monoclinic lead manganese iodide PbMn2I6 (C2/m, no. 12) by r²SCAN+rVV10 (remark: without LO-TO splitting) → top optical phonon 165 cm⁻¹
orthorhombic SnGe2Pb2 (Imm2, no. 44) by DFT (PBEsol) (remark: without LO-TO splitting) → top optical phonon 223 cm⁻¹
tetragonal barium lanthanum niobium oxide Ba2LaNbO6 (I4/m, no. 87), +0.8% uniaxial strain along [100] by DFT (PBEsol) (remark: without LO-TO splitting) → top optical phonon 757 cm⁻¹
tetragonal intermetallic Y3PdAg2 (P4/mmm, no. 123) by DFT (PBEsol) (remark: without LO-TO splitting) → top optical phonon 165 cm⁻¹